With r2SCAN, we obtain for the (100) surface of Y2CuTe (Cmcm) (8.1 Å film) a work function Φ of 3.30 eV.
Calculations on the (100) face of V₂HfP (Cmcm, #63) (film thickness 6.7 Å) with HISS yield a work function Φ of 3.42 eV.
With v2-sregTM, we obtain for the (10-11) face of Co₂Sb₃ (R-3c, #167) (film thickness 10.5 Å) a work function Φ of 4.63 eV.
With WC, we obtain for the (100) face of NiSrGe₂ (Cmmm, #65) (film thickness 10.3 Å) a work function Φ of 3.29 eV.
Calculations on a (10-11) surface slab of Sn₄Pd₂Ir (≈11-Å-thick layer with the outermost Sn substituted by Ge, indices in the ordered crystal's lattice basis) with LDA yield a work function Φ of 4.75 eV.
Calculations on the (10-10) surface of PtNi3 (R-3m) (6.8 Å film) with LDA yield a work function Φ of 5.22 eV.
With BLYP, we obtain for the (001) face of RuY₃Ba (Pmma, #51) (film thickness 6.6 Å) a work function Φ of 0.87 eV.
With r2SCAN, we obtain for the (100) face of FeCaPN (P4/nmm, #129) (film thickness 7.3 Å) (remark: doubtful) a work function Φ of 3.39 eV.
With HSE06, we obtain for the (100) surface of V4Ru4Ir5 (I4/m) (14.5 Å film) a work function Φ of 4.64 eV.
With PBEsol, we obtain for the (101) face of PtRh₄Ti₅ (P4/mmm, #123) (film thickness 11.4 Å) a work function Φ of 4.08 eV.
With HSE06, we obtain for the (10-10) face of Al₃ZnMg₃Ge₂ (P-62m, #189) (film thickness 17.5 Å) a work function Φ of 3.78 eV.
With r2SCAN, we obtain for the (11-20) face of TiTa₃C₄ (R-3m, #166) (film thickness 6.2 Å) a work function Φ of 4.14 eV.